First-principles data

HSE06 run on Cs2SH2Se (P42/m) finished: calculated Eg = 4.27 eV